Calculated properties

formula & case & method & remark & initial-state ΔBE(Ga 1s) vs. the Ga mean in the defect-free film [eV] & initial-state contribution to the Ga 1s binding energy shift, referenced to the same atom with no defect present [eV] \\
\hline
Ga-Zn-O in the amorphous phase (Ga:Zn at. ratio 2:1) & Ga atom (bonded to 4 O; 3.14 Å from the defect) at interstitial H (charge +1; as a hydroxyl; nearest metals Ga at 2.4 Å, Zn at 2.4 Å, Ga at 2.6 Å, Ga at 3.1 Å and Ga at 3.3 Å) & r²SCAN & not checked against measurements; a learned potential made the glass; without the cell's charged background, about 0.2 eV higher per unit of positive charge; with the core hole its sign may differ & 0.29 & 0.13 \\
amorphous In-Ga oxide (In:Ga = 1:5) & Ga atom (bonded to 4 O; to 5 O without the defect; 2.56 Å from the defect) at an O vacancy (charge +2; the missing O was bonded to 3 Ga; nearest metals Ga at 2.2 Å, Ga at 2.6 Å, Ga at 2.9 Å, Ga at 3.1 Å and Ga at 3.1 Å) & r²SCAN & not checked against measurements; a learned potential made the glass; without the cell's charged background, about 0.2 eV higher per unit of positive charge; with the core hole its sign may differ & 0.55 & 0.45 \\
Ga$_2$O$_3$ with an amorphous structure & Ga atom (bonded to 5 O; 2.82 Å from the defect) at an O vacancy (charge +2; the missing O was bonded to 3 Ga; nearest metals Ga at 1.7 Å, Ga at 2.1 Å, Ga at 2.8 Å, Ga at 3.1 Å and Ga at 3.6 Å) & r²SCAN & not checked against measurements; a learned potential made the glass; includes a lasting rearrangement of the glass; without the cell's charged background, about 0.2 eV higher per unit of positive charge; with the core hole its sign may differ & 0.02 & 0.28 \\
amorphous In-Ga-Zn oxide (In:Ga:Zn = 1:4:1) & Ga atom (bonded to 4 O; 3.30 Å from the defect) at interstitial H (charge -1; as a hydroxyl; nearest metals Ga at 2.4 Å, In at 2.4 Å, Ga at 2.5 Å, Zn at 2.6 Å and Ga at 2.7 Å) & r²SCAN & not checked against measurements; a learned potential made the glass; metals trap two of the electrons, and in HSE06 such forms are almost never as stable as charge +1; without the cell's charged background, about 0.2 eV higher per unit of positive charge; with the core hole its sign may differ & 0.23 & 0.03 \\